{"formula": "amorphous MoO3 with 4.1 OH per nm² (a model of molybdenum's native oxide)", "case": "(ethylcyclopentadienyl)(pyrrolyl)ruthenium adsorbed, 1.46 nm² cell, gas at 10 Pa", "xc": "transition-state theory on r²SCAN+rVV10", "remark": "not checked against measurements; one patch of a glass that a learned potential made", "log₁₀ of the equilibrium fractional surface coverage of the undissociated molecule at 250 °C, reactions excluded": -1.3}
{"formula": "bare Mo(110)", "case": "triisobutylaluminium adsorbed, 1.54 nm² cell, gas at 10 Pa", "xc": "transition-state theory on r²SCAN+rVV10", "log₁₀ of the equilibrium fractional surface coverage of the undissociated molecule at 250 °C, reactions excluded": 0.0}
{"formula": "bare Co(0001) slab", "case": "pentakis(dimethylamido)tantalum adsorbed, 10 Pa gas pressure, 0.84 nm² cell", "xc": "transition-state theory on rev-vdW-DF2//r²SCAN+rVV10", "remark": "this method missed its lab check on desorption; crowded by its periodic images", "log₁₀ of the equilibrium fractional surface coverage of the undissociated molecule at 250 °C, reactions excluded": -3.3}
{"formula": "amorphous HfO2 film surface with an areal OH density of 6.7/nm²", "case": "tetrakis(dimethylamido)hafnium adsorbed on a full inhibitor layer of acetylacetone (enol) (bound by Hacac + OH* → C5H7O2* + H2O; 3.3 per nm²), less one molecule per cell,, 10 Pa gas pressure, 1.19 nm² cell", "xc": "transition-state theory on r²SCAN+rVV10", "remark": "not checked against measurements; one patch of a glass that a learned potential made; with estimated vibrations", "log₁₀ of the equilibrium fractional surface coverage of the undissociated molecule at 250 °C, reactions excluded": -8.8}
{"formula": "NH2/NH-terminated amorphous Si3N4 (4.3 NH2/nm², 4.3 NH/nm²)", "case": "RuO4 adsorbed on a full inhibitor layer of pivalic acid (bound by tBuCOOH + NH2* → C5H9O2* + NH3; 3.4 per nm²), less one molecule per cell,, 10 Pa gas pressure, 1.16 nm² cell", "xc": "transition-state theory on rev-vdW-DF2//r²SCAN+rVV10", "remark": "not checked against measurements; one patch of a glass that a learned potential made; the slab has a lower form; with estimated vibrations", "log₁₀ of the equilibrium fractional surface coverage of the undissociated molecule at 250 °C, reactions excluded": -6.5}
{"formula": "bare Ru(0001) slab", "case": "(cyclopentadienyl)trimethoxohafnium adsorbed on a full inhibitor layer of acetic acid (bound by AcOH → C2H3O2* + ½ H2; 7.6 per nm²), 10 Pa gas pressure, 1.57 nm² cell", "xc": "transition-state theory on rev-vdW-DF2//r²SCAN+rVV10", "remark": "not checked against measurements; with estimated vibrations", "log₁₀ of the equilibrium fractional surface coverage of the undissociated molecule at 250 °C, reactions excluded": -11.0}
{"formula": "clean TiN (100) facet", "case": "TiI4 adsorbed, 10 Pa gas pressure, 1.16 nm² cell", "xc": "transition-state theory on r²SCAN+rVV10", "remark": "not checked against measurements", "log₁₀ of the equilibrium fractional surface coverage of the undissociated molecule at 250 °C, reactions excluded": 0.0}
{"formula": "amorphous SiO2 film surface with an areal OH density of 4.1/nm²", "case": "(1-ethyl-1,4-cyclohexadiene)(ethylbenzene)ruthenium adsorbed, 10 Pa gas pressure, 1.45 nm² cell", "xc": "transition-state theory on r²SCAN+rVV10", "remark": "not checked against measurements; one patch of a glass that a learned potential made; the reference surface relaxed to a lower form; the slab has a lower form", "log₁₀ of the equilibrium fractional surface coverage of the undissociated molecule at 250 °C, reactions excluded": -3.8}
{"formula": "AlN(0001), with NH2 on three in four of the top Al atoms and NH3 on the rest, carrying the product of Ru(tmm)(CO)3 → Ru(tmm)(CO)2* + CO", "case": "H2 adsorbed, 10 Pa gas pressure, 1.00 nm² cell", "xc": "transition-state theory on ωB97M-V//r²SCAN+rVV10", "remark": "not checked against measurements; the polar slab has an unscreened field; the precursor's own reaction is doubtful", "log₁₀ of the equilibrium fractional surface coverage of the undissociated molecule at 250 °C, reactions excluded": -7.0}
{"formula": "bare W(110)", "case": "SiH3(NSi2H6) adsorbed, 1.13 nm² cell, gas at 10 Pa", "xc": "transition-state theory on rev-vdW-DF2//r²SCAN+rVV10", "remark": "this method missed its lab check on desorption", "log₁₀ of the equilibrium fractional surface coverage of the undissociated molecule at 250 °C, reactions excluded": 0.0}
{"formula": "bare Pt(111)", "case": "bis(tert-butylimido)bis(dimethylamido)molybdenum adsorbed, 1.07 nm² cell, gas at 10 Pa", "xc": "transition-state theory on rev-vdW-DF2//r²SCAN+rVV10", "remark": "this method missed its lab check on desorption; its electronic state is in doubt", "log₁₀ of the equilibrium fractional surface coverage of the undissociated molecule at 250 °C, reactions excluded": 0.0}
{"formula": "bare Cu(111) slab", "case": "bis(cyclopentadienyl)cobalt adsorbed, 10 Pa gas pressure, 0.88 nm² cell", "xc": "transition-state theory on optB88-vdW//r²SCAN+rVV10", "remark": "not checked against measurements", "log₁₀ of the equilibrium fractional surface coverage of the undissociated molecule at 250 °C, reactions excluded": -3.0}
{"formula": "amorphous Al2O3 with 7.2 OH per nm²", "case": "tricarbonyl(cycloheptatriene)molybdenum adsorbed on a full inhibitor layer of acetylacetone (enol) (bound by Hacac + OH* → C5H7O2* + H2O; 3.6 per nm²), 1.11 nm² cell, gas at 10 Pa", "xc": "transition-state theory on optB88-vdW//r²SCAN+rVV10", "remark": "not checked against measurements; one patch of a glass that a learned potential made; the slab has a lower form; with estimated vibrations", "log₁₀ of the equilibrium fractional surface coverage of the undissociated molecule at 250 °C, reactions excluded": -6.7}
{"formula": "OH-terminated wz-CoO(0001), 5.7 bridge-bonded OH per nm², a model for cobalt's native oxide", "case": "3-hexyne adsorbed, 10 Pa gas pressure, 1.40 nm² cell", "xc": "transition-state theory on HSE06-D3(BJ)//r²SCAN+rVV10", "remark": "not checked against measurements", "log₁₀ of the equilibrium fractional surface coverage of the undissociated molecule at 250 °C, reactions excluded": -6.5}
{"formula": "Cu2O(100) with 5.6 bridging OH per nm² (a model of copper's native oxide)", "case": "butanethiol adsorbed, 1.43 nm² cell, gas at 10 Pa", "xc": "transition-state theory on optB88-vdW//r²SCAN+rVV10", "remark": "not checked against measurements", "log₁₀ of the equilibrium fractional surface coverage of the undissociated molecule at 250 °C, reactions excluded": -5.9}
{"formula": "amorphous InGaZnO4 film surface with an areal OH density of 6.9/nm²", "case": "bis(ethylcyclopentadienyl)ruthenium adsorbed on a full inhibitor layer of (dimethylamino)trimethylsilane (bound by SiMe3(NMe2) + H* → SiC3H9* + C2H7N; 3.4 per nm²), less one molecule per cell,, 10 Pa gas pressure, 1.16 nm² cell", "xc": "transition-state theory on HSE06-D3(BJ)//r²SCAN+rVV10", "remark": "not checked against measurements; one patch of a glass that a learned potential made; the slab has a lower form; with estimated vibrations", "log₁₀ of the equilibrium fractional surface coverage of the undissociated molecule at 250 °C, reactions excluded": -7.5}
{"formula": "amorphous Ta2O5 film surface with an areal OH density of 4.7/nm²", "case": "MoCl5 adsorbed on a full inhibitor layer of (dimethylamino)trimethylsilane (bound by SiMe3(NMe2) + H* → SiC3H9* + C2H7N; 3.9 per nm²), 10 Pa gas pressure, 1.27 nm² cell", "xc": "transition-state theory on rev-vdW-DF2//r²SCAN+rVV10", "remark": "not checked against measurements; one patch of a glass that a learned potential made; the slab has a lower form; with estimated vibrations", "log₁₀ of the equilibrium fractional surface coverage of the undissociated molecule at 400 °C, reactions excluded": -9.9}
{"formula": "amorphous TiO2 film surface with an areal OH density of 4.1/nm²", "case": "butylphosphonic acid adsorbed, 10 Pa gas pressure, 1.46 nm² cell", "xc": "transition-state theory on rev-vdW-DF2//r²SCAN+rVV10", "remark": "not checked against measurements; one patch of a glass that a learned potential made", "log₁₀ of the equilibrium fractional surface coverage of the undissociated molecule at 250 °C, reactions excluded": 0.0}